Calculated properties

Ruthenium as a solute on the (111) face of Ir in No. 225 (Ru adatom attached to the close-packed B-type step (triangular microfacet) of unreconstructed vicinal (332), terrace width 12.5 Å, one Ru per 8.1 Å of step) was studied in r2SCAN+rVV10 on rescaled PBEsol geometries (remark: relaxed with another moment than this method's; a lower electronic state may be missing), where its local magnetic moment on Ru equals 2.0 Bohr magnetons.
Within DD-PBE0 on HSE06 geometries, the Zr–C complex (Zr_{Al}–C_{N}) in 2H-AlN (charge +1, spin 1/2, about C3v symmetry, nucleus: Al with 4 N at 1.89 to 1.90 Å, 2.87 Å from the atom with the most spin) (remark: the isotropic part lacks core polarization) is found to have a ²⁷Al isotropic hyperfine coupling constant of 6.54 MHz and a ²⁷Al dipolar hyperfine coupling b (A_∥ = a_iso + 2b) of 0.34 MHz.
Within r2SCAN+rVV10, AsH3 on GaN(0001) with 75% of top Ga sites capped by OH and 25% by H2O (molecularly adsorbed at 0.95 per nm²) (remark: the slab has an unscreened polarization field; the surface is metastable, as it has a lower form) is found to have a smallest interatomic distance between non-bonded adsorbate As and surface H atoms of 2.85 Å and a largest adsorption-induced change in As-H bond length of 0.003 Å.
As on Si's site next to F on C's site in 4H-SiC in P63mc (4H polytype, charge 0, on the Si site with 4 C at 1.89 to 1.90 Å and the C site with 4 Si at 1.89 Å, atom: C with 3 Si at 1.86 to 1.90 Å and 1 As at 2.00 Å, 2.0 Å from the defect) was studied in r2SCAN, where its ground-state q_Bader(C) equals -2.30 e and its change in C Bader charge relative to the perfect crystal equals 0.43 e.
The Ti–C complex (Ti_{Zr}–C_{O}) in m-ZrO2 (charge -1, spin 1/2, on the O site with 4 Zr at a mean 2.21 Å, about C1 symmetry, nucleus: Zr with 6 O at 2.04 to 2.30 Å and 1 C at 2.35 Å, 2.35 Å from the atom with the most spin) was studied in r2SCAN on HSE06 geometries (remark: hardly checked against measurements for such a metal; this charge is never the stable one; the isotropic part is numerically unsure by about 3 MHz; the isotropic part lacks core polarization; in a test radical the isotropic part was over 25% off the all-electron value), where its ⁹¹Zr Fermi contact term A_iso equals -68.1 MHz.
Within rev-vdW-DF2, the elementary step AlHI* → AlI* + H* on the Al/Cu-terminated η2-CuAl(001) surface, with cell axes ordered b < c < a is found to have an Al-H bond length in the transition state (breaking bond) of 2.64 Å, a ν‡ (magnitude of the imaginary frequency, fixed slab) of 386 cm⁻¹, a Q_ads^TS (Bader, net) of -0.46 e and a ZPE(TS) − ZPE(reactant state) of -0.06 eV.
the aqueous cleavage of the Si-Sb bond of Si(OH)3-SbH2 (a cluster model of antimony-doped silicon) by HF (3 additional explicit water molecules, 1 M etchant, associative pathway, not the lowest path found) was studied in r2SCAN-D4/SMD//B3LYP-D4 (remark: this method missed its lab check), where its overall free-energy barrier ΔG‡ (25 °C, largest climb from the reactants or any earlier minimum) equals 46.5 kJ/mol.
Within PBEsol, the band of the symmetric Hf-O stretch of O bonded to Hf and Si (mixed with the Si-O stretch of O bonded to Hf and Si; one mode per cell) at the reacting site after the step O-H* + O-HfCl3* → (O)2HfCl2* + HCl (earlier: HfCl4 binds at O-H and loses Cl as HCl) on Si(100)-(2×1), with one OH and one H on each dimer, and every OH on the same side of the row (1.2 nm² cell) (remark: not checked against measurements; the product may have lower forms) is found to have an infrared band strength per cell for out-of-plane polarisation of 0.1 km/mol.
Within r2SCAN + Landauer transport, Ti substituting for Si at the Σ5 (310)[001] symmetric tilt grain boundary in fluorite CoSi2 (1.12 solute atoms per nm²) (remark: this method missed its lab check on pure metals' clean boundaries; a lower structure may exist; may not be converged) is found to have an added area-specific resistance vs. the undoped boundary of 0.23 fΩ m², a resistance-area product of 2.58 fΩ m², a R̄ of 67.2 % and a specific Landauer conductance (per unit area) of 0.2607 ×10¹⁵ S/m².
polar o-ZrO2 with 12.5% of the cations replaced by Sc and 3.12% of the O sites left vacant as compensation (coherently strained (111) film, 0% biaxial, disorder represented by one Zr28Sc4O62 quasirandom cell, single ferroelectric domain, 1-axis long, 3-axis parallel to the fluorite-referenced polarization) was studied in LDA (remark: not checked against measurements; the polar phase is strongly distorted), where its C11 equals 314 GPa, its C22 equals 414 GPa, its C33 equals 417 GPa, its C23 equals 143 GPa, its C13 equals 107 GPa and its C12 equals 144 GPa.
Within TASK, an O vacancy with added 2 H near the interface of orthorhombic HfO2(100) on amorphous SiO2 (0.7 Å into the orthorhombic HfO2 from interface 1) (remark: one site in one model; the passivant doesn't stay bonded at the defect; its depth differs with its charge; the same calculation in HSE06 missed its lab check) is found to have a defect charge transition energy (+4/+2) above the valence band edge of orthorhombic HfO2 of 1.83 eV.
Within r2SCAN, an O atom (bonded to 3 In and 2 Zn at 2.09 to 2.61 Å) in amorphous oxide of In and Zn in the atomic ratio 5:1 (quenched, defect-free, sample ID 3) (remark: such values missed their lab check; a learned potential made the glass) is found to have a ¹⁷O QCC (C_Q) of 2.05 MHz and a η_Q of 0.39.
A free-standing (112) nanofilm (thickness 2.28 nm) of Al3Ti in No. 139 (TiAl3-type structure, 10-atomic-layer film) was studied in RPBE on rescaled r2SCAN geometries (remark: functionals differ widely on its moments), where its maximum magnetic moment per atomic site equals 0.00 Bohr magnetons.
an isolated slab of 8 cation layers cleaved from bulk α-Al2O3 (corundum, R-3c) along the (01-12) plane (orientation given for a 4.8 × 4.8 × 13.0 Å bulk cell, 1 × 2 nitrogen atoms replacing 1 × 3 oxygen atoms per 24 Å² cell on each face) was studied in r2SCAN+rVV10 (remark: not checked against measurements), where its bond length averaged over cation layer 1 as counted from each of the two surfaces equals 1.820 Å, its bond length averaged over cation layer 2 as counted from each of the two surfaces equals 1.887 Å, its bond length averaged over cation layer 3 as counted from each of the two surfaces equals 1.909 Å and its bond length averaged over cation layer 4 as counted from each of the two surfaces equals 1.900 Å.
Within r2SCAN molecular dynamics, one impact of a neutral 50 eV Ar atom on rearranged form of amorphous Si3N4 with NH2 and NH (incident at 75° from the normal, on a line that passes 0.93 Å from H 0.8 Å below the top and 1.55 Å from N 1.4 Å below the top, slab at 0 K) (remark: one trajectory, not a mean; a learned potential made the glass) is found to have a maximum depth d_max of Ar below the topmost host atom (negative above it) of -0.14 Å, a r_min(projectile–H) over the trajectory of 1.54 Å, a r_min(projectile–N) over the trajectory of 1.87 Å, a r_min(projectile–Si) over the trajectory of 2.86 Å, a maximum recoil energy of any Si target atom of 1.62 eV and a maximum recoil energy of any N target atom of 1.91 eV.
Within r2SCAN on HSE06 geometries, the vacancy–vacancy complex (V_{Si}–V_{O}) in zircon (ZrSiO4) (charge -3, spin 1/2, about Cs symmetry, nucleus: Zr with 7 O at 2.00 to 2.36 Å, 3.71 Å from the atom with the most spin) (remark: not checked against measurements; the sign means little, as η is near 1) is found to have a quadrupolar coupling constant of ⁹¹Zr of -46.7 MHz.